Computed values

Q: What does PET-MAD-S 1.6 (machine-learned potential) give for cubic RhAsSe (P213)?
A: The minimum optical phonon frequency ω_min at the Γ point (imaginary modes negative) is 119.9 1/cm, the average lattice thermal conductivity at 300 K is 27.43 W/(m K) and the isotropic average of the lattice thermal conductivity tensor at 300 K in the absence of isotopic disorder is 29.16 W/(m K).

Q: What does HSE give for monoclinic MgCdHg2Se4 (Pm) (remark: without LO-TO splitting)?
A: The highest phonon wavenumber at q = 0 (without LO–TO splitting) is 269 1/cm.

Task: estimate the TASK result for tetragonal BeZn3S4 (I-42m).
Answer: conduction-band effective mass 0.34 m₀

Task: estimate the r²SCAN result for trigonal CsGeO6I (P312).
Answer: atomic volume 17 A^3/atom

Task: estimate the GGA-PBEsol result for monoclinic K2LuInO4 (P2/m).
Answer: atomic volume 15 A^3/atom

Q: What does HSE give for monoclinic Rb2TlGaSe6 (Cm)?
A: The calculated band-gap energy is 0.0 eV.

Q: What does HSE12 give for RbNaMgO2 (C2/c) (at 15 GPa)?
A: The calculated band-gap energy is 5.9 eV.

Task: estimate the Stillinger-Weber (force field) result for monoclinic ZnHg3Se4 (Cm).
Answer: atomic volume 27 A^3/atom

Q: What does HSE06+BSE give for orthorhombic magnesium orthotitanate (Pbam)?
A: The lowest direct exciton binding energy is 0.678 eV, the first bright exciton energy E_X is 3.673 eV and the 589 nm refractive index with excitonic contributions included is 2.171.
Experimentally, Mg2TiO4 (cubic, Fd-3m) has a refractive index of 1.959 (at 589 nm).

Q: What does PET-OMat-S (machine-learned potential) give for rhombohedral Sc4Au3In (R-3m)?
A: The E_f is -0.7 eV atom⁻¹.

Task: estimate the GGA-PBEsol result for tetragonal Mg4RhCu (P4/mmm).
Answer: bulk elastic modulus 65 GPa

Q: What does DFT-LDA give for trigonal dizirconium carbide (P-3m1)?
A: The mean density of states in a window of roughly ±0.2 eV centred on E_F is 0.710 states/eV per atom and the Fermi velocity averaged over the Fermi surface is 2.861 10⁵ m/s.

Q: What does HSE give for triclinic ZnTlAlSe3Te (P1) (under biaxial strain of -0.5% in the (001) plane)?
A: The largest Se–ligand distance in the first coordination shell is 2.690 Å and the strain perpendicular to the (001) plane is 0.474 %.

Task: estimate the rVV10 result for monoclinic Hf2GeS4Se2 (Cm) (ε_[010] = -1%, uniaxial).
Answer: strain-induced change in total energy 0.840 meV/atom and uniaxial normal stress (compression negative) -1.136 GPa

Q: What does GGA-PBEsol give for trigonal Hf2ZrTaN4 (P3m1) (remark: without LO-TO splitting)?
A: The highest phonon wavenumber at q = 0 (without LO–TO splitting) is 667 1/cm.

Task: estimate the HSEsol result for trigonal MnNi3Ga2 (P-3m1) (under biaxial strain of +1.5% in the (0001) plane).
Answer: mean density of states in a window of roughly ±0.2 eV centred on E_F 0.368 states/eV per atom, electron spin polarization in an energy window around E_F -37.43 % and highest spin moment of any atom 4.135 μ_B